HSE predicts that a nitrogen-for-oxygen substitution adjacent to a hydrogen interstitial (N_O–Hᵢ) in quartz (SiO₂) (space group P3₂21) (charge -1, spin 1/2, about C1 symmetry, nucleus: Si with 4 O at 1.59 to 1.62 Å, 3.85 Å from the atom with the most spin) (remark: this charge is never the stable one) has a net spin on the atom (in its Voronoi cell) of 0.013 electrons, a net s spin on the atom (in its PAW sphere) of 0.006 electrons, a net p spin on the atom (in its PAW sphere) of 0.005 electrons and a net d spin on the atom (in its PAW sphere) of 0.001 electrons.
r2SCAN on HSE06 geometries gives carbon at a substitutional site adjacent to a carbon interstitial (C_Si–Cᵢ) in diamond cubic Si (charge -1, spin 1/2, about C2v symmetry, nucleus: Si with 4 Si at 2.35 to 2.36 Å, 9.24 Å from the atom with the most spin, mean of 4 alike) a net spin on the atom (in its Voronoi cell) of 0.002 electrons.
DD-PBE0 on HSE06 geometries predicts that a tantalum interstitial (Taᵢ) in 4H-SiC (4H polytype, charge 0, spin 1/2, about C3v symmetry, nucleus: Si with 4 C at 1.87 to 1.89 Å, 3.68 Å from the atom with the most spin, mean of 3 alike) has a net spin on the atom (in its Voronoi cell) of 0.005 electrons.
HSE gives a vacant indium site adjacent to a vacant phosphorus site (Va_In–Va_P) in zincblende InP (space group F4̄3m) (charge -1, spin 1/2, about C3v symmetry, nucleus: P with 4 In at 2.56 Å, 6.32 Å from the atom with the most spin, mean of 6 alike) (remark: this charge is never the stable one) a net spin on the atom (in its Voronoi cell) of 0.006 electrons and a net p spin on the atom (in its PAW sphere) of 0.003 electrons.
DD-PBE0 on HSE06 geometries predicts that a nitrogen-for-oxygen substitution adjacent to a fluorine interstitial (N_O–Fᵢ) in monoclinic HfO₂ (space group P2₁/c) (charge -1, spin 1/2, on the O site with 3 Hf at a mean 2.08 Å, about C1 symmetry, nucleus: Hf with 7 O at 2.05 to 2.31 Å and 1 F at 2.20 Å, 4.19 Å from the atom with the most spin) (remark: this charge is never the stable one) has a net spin on the atom (in its Voronoi cell) of 0.004 electrons.
r2SCAN on HSE06 geometries gives a cobalt-for-gallium substitution (Co_Ga) in hexagonal GaN (charge -1, spin 3/2, about C3v symmetry, nucleus: Co with 4 N at 2.02 to 2.03 Å, part of the defect and with the most spin) a net spin on the atom (in its Voronoi cell) of 2.557 electrons.
DD-PBE0 on HSE06 geometries gives a zirconium-for-aluminum substitution (Zr_Al) in alpha-Al₂O₃ (space group R3̄c) (charge -1, spin 1, about C3 symmetry, nucleus: Al with 6 O at 1.84 to 1.97 Å, 4.76 Å from the atom with the most spin, mean of 3 alike) a net spin on the atom (in its Voronoi cell) of 0.001 electrons.
HSE predicts that an iron-for-silicon substitution (Fe_Si) in beta-Si₃N₄ (charge 0, spin 2, about Cs symmetry, nucleus: Si with 4 N at 1.73 Å, 3.05 Å from the atom with the most spin) (remark: the ground state is unsure) has a net spin on the atom (in its Voronoi cell) of 0.012 electrons, a net s spin on the atom (in its PAW sphere) of 0.002 electrons, a net p spin on the atom (in its PAW sphere) of 0.004 electrons and a net d spin on the atom (in its PAW sphere) of 0.003 electrons.
r2SCAN on HSE06 geometries predicts that a magnesium-for-tin substitution (Mg_Sn) in rutile SnO₂ (space group P4₂/mnm) (charge -1, spin 1/2, about Cs symmetry, nucleus: Sn with 6 O at 2.02 to 2.09 Å, 4.78 Å from the atom with the most spin, mean of 2 alike) has a net spin on the atom (in its Voronoi cell) of 0.000 electrons.
r2SCAN on HSE06 geometries gives a fluorine-for-oxygen substitution (F_O) in A-type La₂O₃ (charge 0, spin 1/2, on the O site with 6 La at a mean 2.73 Å, about C3v symmetry, nucleus: O with 4 La at 2.33 to 2.46 Å, 2.46 Å from the atom with the most spin, mean of 3 alike) (remark: this charge is never the stable one; the defect's images may have set the spin's place) a net spin on the atom (in its Voronoi cell) of 0.060 electrons.
PBEsol on HSE06 geometries gives a hydrogen interstitial (Hᵢ) in bixbyite Y₂O₃ (charge 0, spin 1/2, about C3 symmetry, nucleus: Y with 6 O at 2.26 to 2.33 Å and 1 H at 2.44 Å, 2.44 Å from the atom with the most spin, mean of 4 alike) (remark: this charge is never the stable one) a net spin on the atom (in its Voronoi cell) of 0.000 electrons.